Computed values

orthorhombic Sc3CP (space group Cmcm), S dopant on a C site (S_C), 1 of 6 replaced / PET-MAD-S 1.6 (machine-learned potential) / substitution energy -2.23 eV
(100) orthorhombic GaSc surface (space group Cmcm), d_slab = 11.9 Å / r2SCAN+SOC / work function 3.72 eV
(110) tetragonal MoNb4 surface (space group I4/m), d_slab = 20.6 Å / HSE12 / calculated band gap 0.00 eV
monoclinic HgNaCsTe2 (space group C2/m), neutral missing Na atom (v_Na), 30-atom supercell, elemental reference states / SevenNet-0 (machine-learned potential) / defect formation energy 1.76 eV
Ba2GaTe4 (space group P21/m), neutral Te vacancy (site 3 of 3), 28-atom cell / r²SCAN / mean outward shift of the defect site's first shell of neighbours 0.330 Å / largest shift of a host atom 0.605 Å
(001) monoclinic IrNb surface (space group P2_1/m), d_slab = 14.6 Å / HSE06 (remark: doubtful: it includes the strain energy of another functional's geometry) / surface energy 2.40 J/m²
(10-10) trigonal AlCo2Si2 surface (space group P-3m1), d_slab = 6.7 Å / PBEsol / density of states within about 0.2 eV of the Fermi level 0.505 states/eV per atom
hexagonal Nb3Te4 (space group P6_3/m) / HSE06 / density of states within about 0.4 eV of the Fermi level 0.291 states/eV per atom